Si(111), with one H on each top Si atom, etch step (*Si)SiHF2 + HF(g) + H2O(g) → *SiH + H2O(g) + SiHF3(g) (HF breaking the last Si-Si back bond, with H2O as the proton's relay), 1.15 nm² cell by transition-state theory on ωB97M-V//r2SCAN+rVV10 (remark: r2SCAN+rVV10 missed its lab check on barriers) → log10 of the kinetic constant in s⁻¹ for the adsorbed molecule passing over the barrier at 25 °C -8.7, log10 of the kinetic constant in s⁻¹ for the adsorbed molecule passing over the barrier at 250 °C -0.4, log10 of the kinetic constant in s⁻¹ for the adsorbed molecule passing over the barrier at 600 °C 4.0
α-cristobalite SiO2(101) with 4.9 single silanols per nm², reaction O-HfI3* + H2S → O-HfI2(SH)* + HI (co-reactant's ligand exchange; following O-H* + HfI4 → O-HfI3* + HI; the grafted Hf is bonded to one O and one OH of the surface), 1.63 nm² cell by transition-state theory on rev-vdW-DF2//r2SCAN+rVV10 (remark: r2SCAN+rVV10 missed its lab check on barriers; the products lie above the transition state) → log10[k(300 °C)/s⁻¹], starting from the adsorbed state 4.0, log10[k(400 °C)/s⁻¹], starting from the adsorbed state 5.1
H/Si(001)-(2×1), H-covered everywhere but the reaction site, reaction SiH3* → SiH* + H2(g) (elimination from an adsorbed fragment; the group's H leaves with one of its own H atoms) at the two atoms of one dimer (Ge-SiH3 and Ge-H), 2.36 nm² cell by transition-state theory on RPBE//r2SCAN+rVV10 (remark: not checked against measurements) → lg(k/s⁻¹) at 400 °C -2.0, lg(k/s⁻¹) at 600 °C 1.5, lg(k/s⁻¹) at 800 °C 3.8, lg(k/s⁻¹) at 1000 °C 5.3
fluorinated α-Al₂O₃(0001) with 10.2 F/nm², ligand transfer F* + Si(CH3)4 → CH3* + SiF(CH3)3, which hands CH3 to a top Al atom (originally bonded to 2 O and 2 F), 1.37 nm² cell by transition-state theory on HSE06-D3(BJ)//r2SCAN+rVV10 (remark: r2SCAN+rVV10 missed its lab check on barriers; a higher saddle may lie on the way; the starting site has a lower form) → log10 of the kinetic constant in s⁻¹ for the adsorbed molecule passing over the barrier at 150 °C 0.1, log10 of the kinetic constant in s⁻¹ for the adsorbed molecule passing over the barrier at 250 °C 2.4, log10 of the kinetic constant in s⁻¹ for the adsorbed molecule passing over the barrier at 350 °C 4.0
otherwise clean Si(001)-2×1 with one C atom in the nearest top site of the same kind that isn't bonded to the site, reaction SiH2* → SiH* + H* (decomposition of an adsorbed fragment; the group's H moves to a surface Si atom that is bonded to its site) bridging neighbouring atoms of two dimers in one row (Si and Si), 2.36 nm² cell by transition-state theory on RPBE//r2SCAN+rVV10 (remark: r2SCAN+rVV10 missed its lab check on barriers; a state with two lone dangling bonds may have a lower, spin-polarized form) → lg(k/s⁻¹) at 400 °C 7.9, lg(k/s⁻¹) at 600 °C 9.0, lg(k/s⁻¹) at 800 °C 9.8, lg(k/s⁻¹) at 1000 °C 10.3
β-Si3N4(0001) with 6.0 NH2 and 6.0 NH per nm², reaction N-SiH3* + NH3 + NH3 → N-SiH2(NH2)* + H2 + NH3 (co-reactant's ligand exchange; following N-H* + SiH3(NiPr2) → N-SiH3* + HNiPr2; the grafted Si is bonded to one NH of the surface), 1.50 nm² cell by transition-state theory on r2SCAN+rVV10 (remark: this method missed its lab check on barriers) → log10[k(100 °C)/s⁻¹], starting from the adsorbed state -4.3, log10[k(200 °C)/s⁻¹], starting from the adsorbed state -1.6, log10[k(300 °C)/s⁻¹], starting from the adsorbed state 0.2, log10[k(400 °C)/s⁻¹], starting from the adsorbed state 1.4
AlN(101̄0), outermost Al atoms each bonded to one NH₂, outermost N atoms each bonded to one H, reaction N-H* + N-AlEt2* → (N)2AlEt* + C2H6 (later ligand exchange; following N-H* + AlEt3 → N-AlEt2* + C2H6; the grafted Al is bonded to one N and one NH2 of the surface), 0.93 nm² cell by transition-state theory on rev-vdW-DF2//r2SCAN+rVV10 (remark: r2SCAN+rVV10 missed its lab check on barriers; a higher saddle may lie on the way; a lower path may exist) → lg(k/s⁻¹) at 100 °C -3.2, lg(k/s⁻¹) at 200 °C 0.1, lg(k/s⁻¹) at 300 °C 2.3, lg(k/s⁻¹) at 400 °C 3.9
H-covered Si(001)-2×1, with one P atom in the nearest like top site that isn't bonded to the site, reaction H* + H* → H2(g) (recombinative desorption) at the two atoms of one dimer (Si-H and Si-H), no H on P, 2.36 nm² cell by transition-state theory on r2SCAN+rVV10 (remark: this method missed its lab check on barriers) → lg(k/s⁻¹) at 400 °C -6.2, lg(k/s⁻¹) at 600 °C -1.7, lg(k/s⁻¹) at 800 °C 1.2, lg(k/s⁻¹) at 1000 °C 3.1